DFT results

Within r2SCAN+rVV10, a P4/nmm HfSiS (001)/P-3m1 MgCl2 (0001) junction is found to have a minimum atom–atom distance between film and substrate of 3.46 Å and a dipole potential step across the interface of 0.0767 eV.

Within r2SCAN+rVV10, a Pm-3m HoRh (110)/Fm-3m KCl (100) junction is found to have a minimum atom–atom distance between film and substrate of 2.59 Å and a dipole potential step across the interface of 2.30 eV.